Compound & System & Theory & Remark & Shortest Al-Al distance within the cluster [Å] & Shortest distance to a surface O atom [Å] & Net Hirshfeld spin moment on the cluster [μB] & Adhesion energy against the free cluster frozen in this shape (positive if bound) [eV] \\
\hline
supported Al cluster (6 atoms) on clean TiO$_2$(110) in the rutile structure & most stable 3D or vertical isomer & r²SCAN+rVV10 & depends on the slab's thickness & 2.50 & 1.83 & 0.6 & 12.22 \\